At the r²SCAN-D4//PBE0-D3(BJ) level, the gas-phase reaction In(OiPr) → InH + Me2CO (remark: not checked against measurements) shows a molar enthalpy of reaction, Δ_rH_m, at 298 K of 154.4 kJ mol⁻¹.
At the CCSD(T)//PBE0-D3(BJ) level, the gas-phase reaction AlFI2 → AlFI + I (remark: not checked against measurements) shows a 298 K enthalpy of reaction of 330.5 kJ mol⁻¹.
At the optB88-vdW//PBE0-D3(BJ) level, the gas-phase reaction cyclo[CH2CH2CH2CH2CH2] → cyclo[CH2CH2CH2CH2CH] + H shows a 298 K enthalpy of reaction of 390.3 kJ mol⁻¹.
According to PBE0-D3(BJ), the gas-phase reaction SeH(NHMe) → SeH2 + HN=CH2 (remark: not checked against measurements) has a molar enthalpy of reaction, Δ_rH_m, at 298 K of 40.2 kJ mol⁻¹ and an entropy of reaction at 298 K and 1 bar of 148 J/(mol K).
According to PBE0-D3(BJ)//ωB97X-D3(BJ), the gas-phase reaction CoCp2 + Si(OH)(NH2)3 → Co(OSi(NH2)3)Cp + CpH (second reactant: a molecular model of a silanol on nitride; surface modeled: silicon nitride) (remark: not checked against measurements; the new group bends back onto the metal, which a surface may not allow; a ground state's spin is unsure) has a H(products) − H(reactants) at 298 K of 45.1 kJ mol⁻¹.
At the ωB97M-V//ωB97X-D3(BJ) level, the gas-phase abstraction TiCpCl3 + SiH3 → TiCpCl2 + SiH3Cl (remark: this method missed its lab check on transition metals' reaction enthalpies) shows a H(products) − H(reactants) at 298 K of -136.2 kJ mol⁻¹, a Δ<sub>r</sub>G(100 °C, 1 bar) of -137.7 kJ mol⁻¹, a Δ<sub>r</sub>G(200 °C, 1 bar) of -137.7 kJ mol⁻¹, a Δ<sub>r</sub>G(300 °C, 1 bar) of -137.6 kJ mol⁻¹ and a Δ<sub>r</sub>G(400 °C, 1 bar) of -137.4 kJ mol⁻¹.
At the PBE0-D3(BJ)//ωB97X-D3(BJ) level, the gas-phase oxidative addition IrCp(CO) + SiH4 → IrH(SiH3)Cp(CO) (remark: the same calculation in ωB97M-V missed its lab check on transition metals' reaction enthalpies; strong spin-orbit coupling is left out) shows a H(products) − H(reactants) at 298 K of -294.8 kJ mol⁻¹.
According to optB88-vdW//PBE0-D3(BJ), the gas-phase reaction BH2OCH(CH2N(CH3)2)(CH3) → BH2OCH(CH2NCH3)(CH3) + CH3 (remark: not checked against measurements) has a 298 K enthalpy of reaction of 259.4 kJ mol⁻¹.
According to PBE0-D3(BJ), the gas-phase reaction TaHCl4 → TaCl3 + HCl (remark: not checked against measurements; a ground state's spin is unsure) has a molar enthalpy of reaction, Δ_rH_m, at 298 K of 244.9 kJ mol⁻¹ and an entropy of reaction at 298 K and 1 bar of 148 J/(mol K).
According to optB88-vdW//PBE0-D3(BJ), the gas-phase reaction HfF3 → HfF2 + F (remark: not checked against measurements) has a 298 K enthalpy of reaction of 666.7 kJ mol⁻¹.
At the r²SCAN+rVV10//PBE0-D3(BJ) level, the gas-phase reaction RuO3 → RuO2 + O (remark: not checked against measurements) shows a 298 K enthalpy of reaction of 486.7 kJ mol⁻¹.
According to CCSD(T)//PBE0-D3(BJ), the gas-phase reaction GaH2(vinyl) → GaH3 + C2H2 (remark: not checked against measurements) has a molar enthalpy of reaction, Δ_rH_m, at 298 K of 169.0 kJ mol⁻¹.